Calculated properties

Crystal  Case  Theory  Remark  Segregation energy from a substitutional site in bulk NiAl (negative if bound) (most stable site) [eV]
Co substituting for Ni at the Σ9 (221)[1-10] symmetric tilt grain boundary in CsCl-type NiAl  one solute atom per 0.74 nm²  r²SCAN  not checked against measurements  0.18